DFT results

With rMS-RPBEl, we obtain for Ni₂NpSi₂ (space group No. 139) (remark: doubtful: the average over energy may be far from the value at the Fermi level itself, and can even change the other way) a density of states within about 0.4 eV of the Fermi level of 1.607 states/eV per atom.
With MACE-MPA-0 (machine-learned potential), we obtain for Y3PtAg2 (space group P4/mmm) (remark: without LO-TO splitting) a highest zone-center phonon of 146 cm⁻¹.